{"compound": "β-Ga₂O₃ (C2/m) with 5.56% I occupancy of the O sublattice (N_I = 3.2×10²¹ cm⁻³)", "system": "periodic array of neutral dopants, site beside 3 Ga (1 of them tetrahedral), at the undoped r2SCAN lattice, no spin-orbit coupling", "method": "HSE06 on r2SCAN geometries", "remark": "this method missed its lab check", "a-axis optical effective mass of the pure host with the Fermi level rigidly shifted to give the same electron density [mₑ]": 0.591, "optical effective mass along b of the undoped host in the rigid-band approximation at the same electron concentration [mₑ]": 0.556, "optical (conductivity) effective mass of electrons in the c* direction (undoped host, RBA, same carrier density) [mₑ]": 0.546}